Calculated properties

Compound, Space group, System, Functional, Remark, Mean in-plane normal stress in the tension-positive convention [GPa]
In₂GaAlSe₄, No. 5, (001) in-plane biaxial strain of +4.5%, r2SCAN, doubtful: two programs disagree under PBEsol, -0.234
montroydite (HgO), Pnma, "+2% biaxial strain in the (001) plane, other dimensions held", rVV10, -, 2.202
WRu₃Al₂, No. 123, (100) in-plane biaxial strain of -1%, PET-OMat-S (machine-learned potential), -, -3.165
Sn₃Si₄C₃, No. 160, "(0001) plane strained biaxially by +3%, remaining dimensions unchanged", PBEsol, -, 4.705
antimony pentoxide, No. 43, (001) in-plane biaxial strain of +1%, PBEsol, doubtful: two programs disagree under PBEsol, 0.862
strontium metavanadate, No. 12, (010) in-plane biaxial strain of +2.4%, r2SCAN, doubtful: two programs disagree under PBEsol, 1.513
SrNiF₆, No. 166, (112̄0) in-plane biaxial strain of -4.5%, PBEsol, -, -7.193
MnAl₅, No. 189, (0001) in-plane biaxial strain of +1.5%, r2SCAN, -, 4.105